Calculated properties

| Compound | Space group | Theory | Result |
|---|---|---|---|
| Ba3LaBiS6 | R-3c | r2SCAN+rVV10 | mean phonon frequency (Ba) 83 cm-1; mean phonon frequency (La) 111 cm-1; mean phonon frequency (Bi) 91 cm-1; mean phonon frequency (S) 188 cm-1 |
| monoclinic Ca2ZnMoO6 | P21/c, #14 | r2SCAN meta-GGA | mean phonon frequency (Ca) 208 cm-1; mean phonon frequency (Zn) 167 cm-1; mean phonon frequency (Mo) 265 cm-1; mean phonon frequency (O) 414 cm-1 |
| rhombohedral K2Zr(IO3)6 | R-3, #148 | r2SCAN meta-GGA | mean phonon frequency (K) 106 cm-1; mean phonon frequency (Zr) 220 cm-1; mean phonon frequency (I) 193 cm-1; mean phonon frequency (O) 405 cm-1 |
| LaNiBN | P4/nmm | r2SCAN meta-GGA | mean phonon frequency (La) 131 cm-1; mean phonon frequency (Ni) 189 cm-1; mean phonon frequency (B) 511 cm-1; mean phonon frequency (N) 439 cm-1 |
| trigonal Bi2SbSe3 | P-3m1, #164 | r2SCAN+rVV10 | mean phonon frequency 102 cm-1; Debye temperature of the mean phonon frequency 196 K; widest phonon gap 0 cm-1; zero point energy 19.0 meV/atom; isochoric specific heat at 298 K 0.188 J/(g K) |
| trigonal MgPtAsO6 | P-31c, #163 | r2SCAN meta-GGA | mean phonon frequency (Mg) 264 cm-1; mean phonon frequency (Pt) 210 cm-1; mean phonon frequency (As) 266 cm-1; mean phonon frequency (O) 492 cm-1 |
| tetragonal La4Cu4O4SeS3 | P4mm, #99 | r2SCAN meta-GGA | mean phonon frequency (La) 137 cm-1; mean phonon frequency (Cu) 90 cm-1; mean phonon frequency (O) 383 cm-1; mean phonon frequency (Se) 138 cm-1; mean phonon frequency (S) 216 cm-1 |
| Sb2O3 | Pccn | r2SCAN meta-GGA | mean phonon frequency (Sb) 157 cm-1; mean phonon frequency (O) 410 cm-1 |
| orthorhombic SrAg2 | Imma, #74 | r2SCAN meta-GGA | mean phonon frequency (Sr) 98 cm-1; mean phonon frequency (Ag) 87 cm-1 |
| r-BS | R-3m | r2SCAN+rVV10 | mean phonon frequency (B) 662 cm-1; mean phonon frequency (S) 344 cm-1 |
| olivine-type Ca2SiS4 | - | r2SCAN meta-GGA | mean phonon frequency (Ca) 175 cm-1; mean phonon frequency (Si) 393 cm-1; mean phonon frequency (S) 239 cm-1 |
| CaRu2O6 | P-31m | r2SCAN meta-GGA | mean phonon frequency (Ca) 190 cm-1; mean phonon frequency (Ru) 248 cm-1; mean phonon frequency (O) 439 cm-1 |
| trigonal Rb2GeF6 | - | r2SCAN meta-GGA | mean phonon frequency (Rb) 83 cm-1; mean phonon frequency (Ge) 309 cm-1; mean phonon frequency (F) 311 cm-1 |
| monoclinic ordered SnSe1.5S0.5 | Pm, #6 | r2SCAN+rVV10 | mean phonon frequency (Sn) 132 cm-1; mean phonon frequency (Se) 145 cm-1; mean phonon frequency (S) 231 cm-1 |
| monoclinic Sr2TiO4 | P21/c, #14 | r2SCAN meta-GGA | mean phonon frequency (Sr) 135 cm-1; mean phonon frequency (Ti) 392 cm-1; mean phonon frequency (O) 380 cm-1 |
| orthorhombic CaY2O4 | Cmcm, #63 | r2SCAN meta-GGA | mean phonon frequency (Ca) 197 cm-1; mean phonon frequency (Y) 197 cm-1; mean phonon frequency (O) 377 cm-1 |
| PdCuAsO | P4/nmm | r2SCAN meta-GGA | mean phonon frequency (Pd) 145 cm-1; mean phonon frequency (Cu) 183 cm-1; mean phonon frequency (As) 156 cm-1; mean phonon frequency (O) 342 cm-1 |
| Co3NiSi8 | Pm-3m | r2SCAN meta-GGA | mean phonon frequency (Co) 255 cm-1; mean phonon frequency (Ni) 232 cm-1; mean phonon frequency (Si) 322 cm-1 |
| monoclinic KCO2N3 | P21/c, #14 | r2SCAN meta-GGA | mean phonon frequency (K) 107 cm-1; mean phonon frequency (C) 837 cm-1; mean phonon frequency (O) 464 cm-1; mean phonon frequency (N) 694 cm-1 |
| Ag2SeO3 | P21/c | r2SCAN meta-GGA | mean phonon frequency (Ag) 75 cm-1; mean phonon frequency (Se) 241 cm-1; mean phonon frequency (O) 380 cm-1 |
| rhombohedral Ba3YInS6 | R-3c, #167 | r2SCAN+rVV10 | mean phonon frequency (Ba) 88 cm-1; mean phonon frequency (Y) 147 cm-1; mean phonon frequency (In) 126 cm-1; mean phonon frequency (S) 209 cm-1 |
| orthorhombic ZnF2 | Pbcn, #60 | r2SCAN meta-GGA | mean phonon frequency (Zn) 189 cm-1; mean phonon frequency (F) 292 cm-1 |
| orthorhombic CaMg14NiO16 | Pmmm, #47 | r2SCAN+U | mean phonon frequency (Ca) 328 cm-1; mean phonon frequency (Mg) 337 cm-1; mean phonon frequency (Ni) 234 cm-1; mean phonon frequency (O) 436 cm-1 |
| rhombohedral Pa6NpN12 | R-3, #148 | r2SCAN meta-GGA | mean phonon frequency (Pa) 142 cm-1; mean phonon frequency (Np) 165 cm-1; mean phonon frequency (N) 432 cm-1 |